Task: estimate the r²SCAN+rVV10 result for a surface Mo atom (bonded to O and 10 Mo, and to 2 C of the adsorbate; 0.9 Å below the adsorbate-free surface's top heavy atom) beside intact adsorbed tricarbonyl(1,3-cyclohexadiene)ruthenium on p(2×1)-O/Mo(110) (0.5 ML, threefold hollow) (0.89 nm⁻² coverage) (remark: at best metastable, as a reacted form is lower).
Answer: molybdenum–oxygen bond length 2.12 Å, shortest Mo–Mo bond 2.60 Å, longest Mo-Mo bond distance 3.33 Å, shortest Mo(surface)–C(adsorbate) bond length 2.33 Å and longest Mo–C bond length to the adsorbate 2.34 Å